Q: What does r²SCAN give for Na3AgGe2S6 (P1, no. 1)?
A: The volume is 24.2 Å³ per atom.

Task: estimate the DFT-LDA result for CdSnSb2 (11-20) (R3m, no. 160) (film thickness 7.1 Å).
Answer: work function 4.83 eV

Task: estimate the GGA-PBEsol result for the B_Si defect in GeSiN2O (P2_1, no. 4) (1 in every 6 substituted).
Answer: substitution energy 3.06 eV

Q: What does r²SCAN give for a (010) slab of titanium monosilicide (TiSi) (Cmmm, no. 65) (film thickness 16.4 Å)?
A: The density of states within about 0.2 eV of the Fermi level is 0.588 states/eV per atom.

Q: What does GGA-PBE give for Sn4C3Ge (P3m1, no. 156)?
A: The density of states within about 0.2 eV of the Fermi level is 0.241 states/eV per atom.

Task: estimate the GGA-PBE result for WIrO4 (Cmmm, no. 65).
Answer: lowest optical phonon at the zone centre (negative if imaginary) 109.8 cm⁻¹

Q: What does PBE+D3(BJ) give for CuAu-ordered AlInAs2 (P-4m2) (under +2.4% of biaxial strain in the (001) plane (on the ordered crystal's own axes))?
A: The calculated widest gap near the Fermi level is 0.603 eV and the calculated gap between filled and empty levels is 0.603 eV.

Q: What does r²SCAN give for a nanosheet of TiSnS2Se2 (C2/m, no. 12) (1-layer slab) (remark: doubtful: it includes the strain energy of another functional's geometry)?
A: The energy of formation is -0.85 eV per atom.

Task: estimate the PET-OMAD-S (machine-learned potential) result for diamond cubic Si (Fd-3m).
Answer: longitudinal speed of sound in a polycrystal 8.174 km/s, transverse speed of sound in a polycrystal 4.668 km/s and elastic Debye temperature 568.4 K
When it is measured, the longitudinal speed of sound is 8.47 km/s, the transverse speed of sound is 5.32 km/s (298 K, quasi-isotropic) and the Debye temperature is 645 K (single crystal, 280 K).

Q: What does MACE-MPA-0 (machine-learned potential) give for cadmium zirconate (CdZrO3) (R32, no. 155)?
A: The volume is 13.9 Å³ per atom.

Q: What does rev-vdW-DF2 give for the As_S defect in WMoSTe3 (P3m1, no. 156) (1 in every 4 substituted)?
A: The lattice constant a is 3.457 Å, the lattice constant c is 13.53 Å, the mean distance from the doped site to its 3 nearest neighbours is 2.566 Å and the change in volume per atom is 0.227 %.

Task: estimate the GGA-PBE result for the Cl_N defect in HfWN2 (P-6m2, no. 187) (1 in every 18 substituted).
Answer: density of states within about 0.4 eV of the Fermi level 0.271 states/eV per atom

Task: estimate the RPBE result for SrPbTi2O6 (Fm-3m, no. 225) (remark: doubtful).
Answer: hole mass (harmonic mean over directions) 1.478 m_e

Task: estimate the DFT-LDA result for the (110) surface of chalcopyrite CdSiAs2 (I-42d) (4.2 Å film).
Answer: surface energy 0.64 J/m²

Task: estimate the GGA-PBEsol result for MnPdTe2 (10-10) (P-3m1, no. 164) (film thickness 10.7 Å).
Answer: density of states within about 0.2 eV of the Fermi level 0.533 states/eV per atom, spin polarisation near the Fermi level 15.09 % and largest spin moment on one atom 3.773 μB

Task: estimate the GGA-PBE result for zincblende aluminium phosphide.
Answer: calculated smallest direct gap 3.085 eV
Measurements on AlP (F-43m) find a smallest direct gap of 3.56 eV (300 K).

Q: What does GGA-PBEsol give for H4MnO2BrCl (Cm) (remark: not the ground state)?
A: The net moment is 0.56 μB per atom.

Task: estimate the PET-OMAD-S+D3(BJ) (machine-learned potential) result for InGaAl2N4 (Cm, no. 8).
Answer: volume 11.7 Å³ per atom

Task: estimate the PBE0@PBE result for Sr3P4 (010) (Fdd2, no. 43) (film thickness 12.9 Å).
Answer: electron affinity 1.73 eV

Q: What does DFT-LDA give for BaSrScNbO6 (P4/nmm, no. 129) (remark: doubtful)?
A: The hole mass (harmonic mean over directions) is 1.505 m_e.

Q: What does GGA-PBE give for ScNbSi4 (010) (Amm2, no. 38) (film thickness 3.6 Å)?
A: The work function is 4.32 eV.

Task: estimate the GGA-PBEsol result for CdZn4Se3Te2 (R3m).
Answer: volume 25.7 Å³ per atom

Task: estimate the r²SCAN result for K2BiSbO6 (R3) (remark: doubtful: it includes the strain energy of another functional's geometry).
Answer: energy of mixing from KSbO3 and KBiO3 in the R-3 structure 3.142 meV/atom

Q: What does rVV10 give for a nanosheet of stannous oxide (SnO) (Pnma, no. 62) (layer count 4)?
A: The mean distance to the nearest neighbour is 2.163 Å, the height between the outermost atoms is 20.43 Å and the mean spacing of the layers is 5.915 Å.